Computed values

[HSE06 ΔSCF] SiO2-covered Si(110), Si atom (bonded to 4 O at 1.57 to 1.81 Å; 0.0 Å from the defect's centre; 4.0 Å into the amorphous SiO2 from the interface) at a Si dangling bond (backed by three O) (charge +1; 4.0 Å into the amorphous SiO2 from the interface) in a stack (remark: atoms' shifts narrowly missed their lab check; one small model of the interface; atoms move off their sites; the frozen core made Si's shifts 12% too large in test molecules): Si 2p core-level shift relative to the same atom in the defect-free structure = 2.12 eV